- wurtzite GaN, As replacing N adjacent to F replacing N, charge +1, spin 1/2, about C1 symmetry, nucleus: Ga with 2 N at 1.92 Å and 1 As at 2.28 Å, with the most spin: PBEsol on HSE06 geometries (remark: this charge is never the stable one; the isotropic part lacks core polarization) isotropic ⁶⁹Ga hyperfine coupling a 1169 MHz, axial ⁶⁹Ga hyperfine coupling b (A∥ = a + 2b) 75.9 MHz